DFT results

Crystal & Case & Functional & Remark & Result \\
\hline
Al-terminated Al$_{3}$Ti(110) slab with Ir substituted at one Al site 4.0 Å below the surface & off-site relaxation of Ir & RPBE on rescaled rev-vdW-DF2 geometries & the same calculation in rev-vdW-DF2 missed its lab check on pure metals & ΔE$_{sub}$ (Ir from Ir(s), Al to Al(s)) 0.18 eV \\
amorphous indium-gallium oxide (1:5 In:Ga) & O atom (bonded to 3 Ga at 1.81 to 2.00 Å), non-defective cell, melt-quench realization 7 & r2SCAN with semicore states & such values missed their lab check; a learned potential made the glass & NQCC C_Q for ¹⁷O 5.07 MHz \\